Q: What does HSE06 on r2SCAN+rVV10 geometries give for the polar o-phase of ZrO2 (Pca2₁) ((001) film at +1% biaxial strain, uniform polarization reversal through the tetragonal structure) (remark: not checked against measurements)?
A: The energy barrier for polarization reversal is 41.8 meV per formula unit.

Task: estimate the HSE06 on r2SCAN+rVV10 geometries result for the polar Pca2₁ phase of ZrO2 with 6.25 cat.% Sc and compensating vacancies on 1.56% of O sites ((111) film at 0% biaxial strain, one quasi-random Zr30Sc2O63 cell, uniform polarization reversal with oxygen crossing the cation planes, through Pbcm) (remark: not checked against measurements).
Answer: energy barrier for polarization reversal 163.8 meV per formula unit

Q: What does r2SCAN+rVV10 give for La-doped wurtzite AlN with La on 25% of cation sites, filling adjacent (0001) planes one after another (stress-free, Al36La12N48 cell, lowest unconstrained path found for polarization reversal in 48 formula units) (remark: not checked against measurements; the path passes a structure below both polar states)?
A: The energy barrier for polarization reversal is 67.8 meV per formula unit.

Q: What does DFT (PBEsol) give for Gd-substituted wurtzite Al0.67Sc0.33N (8.33% cation-site substitution) (stress-free, one quasi-random Al28Sc16Gd4N48 cell, uniform polarization reversal through the layered hexagonal structure) (remark: not checked against measurements)?
A: The energy barrier for polarization reversal is 72.6 meV per formula unit and the energy offset of the reversed-polarization state from the starting state, without dopant migration is 4.7 meV per formula unit.